| formula | system | method | remark | result |
|---|---|---|---|---|
| amorphous SiO₂ with an OH coverage of 4.1 nm⁻² | etch step (*O)3Si(OH) + H2O(g) + H2O(g) → (*O)2Si(OH)2 + *OH + H2O(g) (H2O breaking the Si-O back bond, with a second H2O as the proton's relay), Si site, starting Si-O bonds (Å): 1.59, 1.61, 1.64, 1.65, cell 1.45 nm² | transition-state theory on RPBE//r2SCAN+rVV10 | r2SCAN+rVV10 missed its lab check on barriers; a higher saddle may lie on the way; one patch of a glass that a learned potential made; one site of one small amorphous model; the surface is metastable, as it has a lower form | lg(k/s⁻¹) at 25 °C, reactant already adsorbed -17.2; lg(k/s⁻¹) at 250 °C, reactant already adsorbed -5.0; lg(k/s⁻¹) at 600 °C, reactant already adsorbed 1.4 |
| otherwise hydrogen-terminated Si(001) 2x1 surface | reaction H* + Br* → HBr(g) (recombinative desorption) at the two atoms of one dimer (Si-H and Ge-Br), lateral cell area of 2.36 nm² | transition-state theory on RPBE//r2SCAN+rVV10 | r2SCAN+rVV10 missed its lab check on barriers; the products lie above the transition state; the saddle may be that of another motion | common logarithm of the reaction rate constant over the barrier (s⁻¹) at T = 400 °C -2.3; common logarithm of the reaction rate constant over the barrier (s⁻¹) at T = 600 °C 1.5; common logarithm of the reaction rate constant over the barrier (s⁻¹) at T = 800 °C 3.9; common logarithm of the reaction rate constant over the barrier (s⁻¹) at T = 1000 °C 5.6 |